DFT results

compound	case	functional	remark	shift of the vacuum level by the adsorbate (relative to the adsorbate-free surface) [eV]
SiO₂(101) (α-cristobalite, single SiOH: 4.9 nm⁻²)	adsorbed product of the step O-SiMe3* + H2O2 → O-SiMe2(OMe)* + H2O (earlier: SiMe3(NMe2) binds at O-H and loses NMe2 as HNMe2), coverage 0.61 per nm²	r2SCAN on r2SCAN+rVV10 geometries	the product may have lower forms	-0.44
hydroxyl-covered (0001) face of alpha-Al₂O₃ bearing 15.3 bridged OH groups per square nanometre	intact adsorbed AlCl3, coverage 0.73 per nm²	r2SCAN on r2SCAN+rVV10 geometries	-	1.22